Calculated properties

When orthorhombic CsGdZnO3 (Cmcm, no. 63) is calculated with derived from displacements and Berry phases for the dielectric response (r²SCAN), the wavenumber of the lowest infrared-active vibration is 23 cm⁻¹.

We ran r2SCAN meta-GGA on tetragonal Hf2Ni2Rh4B (I4/mmm, no. 139) and found that its maximum local moment m_max is 0.18 μB, its magnetic polarization J is 0.04 T, its modulus of the electron spin polarization P(EF) is 63 % and its magnetic energy difference ΔE = E_other − EFM (lowest-energy other order) is 4 meV per magnetic atom.

When a (110)-oriented surface of orthorhombic ScHf2Sn (Cmcm, no. 63) is calculated with r2SCAN meta-GGA, the γ_surf is 1.5 J m-2.

When CuGa3As2Se2 (P-4m2) is calculated with HSE06 with spin-orbit coupling where it matters, at 300 K, the electron density-of-states effective mass (HSE06) is 0.08 m₀.

When orthorhombic SrCu3O4 (Cmmm, no. 65) is calculated with r²SCAN+U, the computed electronic band gap is 1.4 eV.

When Sc3Te4 (R3m) is calculated with r²SCAN, for the best-conducting or the mean polarisation (remark: above a zero of ε1 at 0.70 eV that is too damped to count), the lowest plasmon resonance energy (max-conductivity or avg. polarization) is 16.62 eV.

When cubic Hg2Nb2O7 (Fd-3m, no. 227) is calculated with HSE06 hybrid DFT, the computed min. direct gap is 2.65 eV, the ρ_calc is 8.13 g/cc and the energy above the lowest-energy combination of other phases is 4 meV atom⁻¹.

When monoclinic Ti6C3O2 (C2/m, no. 12) is calculated with r²SCAN with the coupling to phonons, the electronic heat capacity coefficient calculated with r2SCAN, after any correction for spin-orbit interaction is 10.23 mJ/(mol K²).

We ran HSE06 hybrid DFT on triclinic Hg3CrO6 (P-1, no. 2) and found that its computed electronic band gap is 2.5 eV.

When Zn2InGaO5 (P63/mmc) is calculated with r²SCAN, harmonic, the highest lattice vibrational frequency from the r2SCAN meta-GGA is 667 cm⁻¹, the DFT (r2SCAN) frequency of the lowest-lying period-doubling lattice mode (imaginary taken as negative) is 21 cm⁻¹, the r2SCAN first phonon gap ω_top/ω_bottom (no gap = 1) is 1, the square root of the one-axis MSD of indium atoms at 0 K calculated with the r²SCAN functional is 0.033 Å, the indium phonon band centre ωav (r2SCAN) is 174 cm⁻¹ and the indium mean force constant ⟨F⟩ calculated with r2SCAN is 264 N/m.

When tetragonal AgCuHgGeSe4 (I-4, no. 82) is calculated with HSE06 hybrid DFT, the computed min. direct gap is 0.65 eV and the computed electronic band gap Eg with SOC included is 0.58 eV.

When orthorhombic AgCd2AlS4 (Pmn21, no. 31) (temperature: 600, bands: hse06, carriers: holes, doping: 19) is calculated with AMSET without the carriers' screening of phonons (r²SCAN's bands fitted to HSE06's, with spin-orbit coupling), the Seebeck coefficient calculated with AMSET at 600 K and a hole concentration of 10¹⁹ cm⁻³ is 479 uV/K, the maximum p-type power factor at 600 K from AMSET is 3.1 μW/(cm K²), the peak thermoelectric power factor (PF) for holes along the most favorable axis calculated with AMSET at 600 K is 4.9 μW/(cm K²), the thermoelectric power factor (PF) anisotropy ratio, best/worst axis, with hole doping optimized for the best axis (AMSET, T = 600 K) is 2.4 and the ZT_max (p-type, T = 600 K, κph assumed) is 0.17.

We ran r²SCAN+U on monoclinic KNiSbO4 (Cm, no. 8) and found that its rigidity modulus is 37 GPa and its E-modulus is 95 GPa.

When trigonal LaTiSbO6 (P312, no. 149) is calculated with r2SCAN meta-GGA, the r2SCAN phonon thermal conductivity in the a direction at room temperature from Boltzmann transport theory is 5.30 W/m·K, the b-axis lattice thermal conductivity at room temperature from the Boltzmann transport equation with r2SCAN is 5.30 W/m·K, the c-axis phonon thermal conductivity κph at room temperature (Boltzmann transport equation, r²SCAN meta-GGA) is 4.27 W/m·K, the thermal-conductivity-weighted median phonon mean free path at room temperature from r2SCAN BTE calculations is 15.6 nm, the average LTC at room temperature excluding isotope scattering, from r2SCAN Boltzmann transport calculations is 4.96 W/m·K and the four-phonon scattering rate of heat-carrying phonons normalized to their total rate at room temperature (Boltzmann equation, r2SCAN functional) is 5.0 %.

We ran vdW-DF-cx on orthorhombic Ca3ZnAl (Cmcm, no. 63) and found that its ρ_calc is 2.41 g/cc, its energy above the lowest-energy combination of other phases is 44 meV atom⁻¹ and its N(EF) is 0.77 per eV per atom.

We ran r2SCAN meta-GGA on orthorhombic Bi3FeO7 (C2221, no. 20) and found that its ΔHf is -1.2 eV/atom.